Simulation summary

1. Cu2CoZr in I4/mmm, (1 0 0) surface plane, 3.6 Å thin film: DFT (r2SCAN) (remark: doubtful: the cells may be in different spin or electronic states, so their differences needn't come from the stated change) γ_surf 1.95 J/m2